Calculated properties

The Ga_Al–Cl_O center in alpha-Al2O3 (charge +2, spin 1/2, about C1 symmetry, nucleus: Cl with 3 Al at 2.14 to 2.27 Å and 1 Ga at 2.33 Å, part of the defect, 2.76 Å from the atom with the most spin) was studied in r²SCAN on HSE06 geometries (remark: the isotropic part lacks core polarization; in a test radical the isotropic part was over 25% off the all-electron value), where its isotropic part of the ³⁵Cl hyperfine interaction equals -0.33 MHz and its ³⁵Cl dipolar hyperfine constant T (A∥ = a_iso + 2T) equals 1.88 MHz.

The H_i–Cl_O center in monoclinic ZrO2 (charge -1, spin 1/2, on the O site with 3 Zr at a mean 2.09 Å, about C1 symmetry, nucleus: Cl with 1 H at 2.42 Å, 4 Zr at 2.44 to 2.85 Å and 3 O at 2.55 to 2.77 Å, part of the defect, 2.47 Å from the atom with the most spin) was studied in hybrid DFT (HSE06) (remark: the isotropic part lacks core polarization; in a test radical the isotropic part was over 25% off the all-electron value), where its isotropic part of the ³⁵Cl hyperfine interaction equals -4.21 MHz and its ³⁵Cl dipolar hyperfine constant T (A∥ = a_iso + 2T) equals -0.66 MHz.